DFT results

Ba$_8$Bi$_4$Rh$_3$IrO$_{20}$ (No. 1) by r2SCAN+rVV10 -> density 7.90 g/cm³, energy above competing phases 56 meV/atom, cohesive energy 5.06 eV/atom
Pr$_2$PdTiO$_7$ (No. 74) by DFT-PBEsol -> density 6.54 g/cm³
Ba$_3$SrCu$_8$Te$_8$ (No. 6) by DFT-r2SCAN -> density 6.59 g/cm³, energy above competing phases 39 meV/atom, cohesive energy 3.71 eV/atom
cubic CaSiO$_3$ perovskite (No. 221) by DFT-r2SCAN -> density 4.24 g/cm³, energy above competing phases 195 meV/atom, cohesive energy 6.14 eV/atom [experiment: density 4.25 g/cm³ (perovskite)]
Bi7SbO12 (P1) by DFT-r2SCAN -> density 8.61 g/cm³, energy above competing phases 27 meV/atom, cohesive energy 3.89 eV/atom
Ta$_4$Ni$_{12}$C (No. 65), without spin polarization by DFT-r2SCAN -> density 11.87 g/cm³, cohesive energy 5.84 eV/atom, states at Fermi level 0.432 per eV per atom
Ba$_4$Sr$_5$Cd$_3$Mo$_4$O$_{24}$ (No. 2) by DFT-r2SCAN -> density 6.04 g/cm³, energy above competing phases 15 meV/atom, cohesive energy 5.36 eV/atom
WMo2C2O2 (R-3m) by DFT-r2SCAN -> density 9.29 g/cm³, energy above competing phases 43 meV/atom, cohesive energy 6.69 eV/atom, states at Fermi level 0.14 per eV per atom
AcNi2As2 (I4/mmm) by DFT-r2SCAN -> density 8.78 g/cm³, energy above competing phases 38 meV/atom, cohesive energy 4.56 eV/atom, states at Fermi level 0.61 per eV per atom
BaAg$_2$Al$_3$ (No. 191) by DFT-r2SCAN -> density 5.59 g/cm³, energy above competing phases 31 meV/atom, cohesive energy 3.35 eV/atom, states at Fermi level 0.32 per eV per atom
K$_2$Zr$_5$Pt$_4$Sn$_3$Bi$_2$Te$_2$ (No. 119) by r2SCAN+rVV10 -> density 8.40 g/cm³, cohesive energy 5.27 eV/atom, states at Fermi level 0.021 per eV per atom
Hf2GeSeS4 (P21/m) by DFT-r2SCAN -> density 5.45 g/cm³, energy above competing phases 12 meV/atom, cohesive energy 5.28 eV/atom